First-principles data

Compound & Space group & Theory & ΔH_f [eV atom⁻¹] \\
\hline
C26H34Br4Ru2 & P-1, no. 2 & r2SCAN+rVV10 & -0.12 \\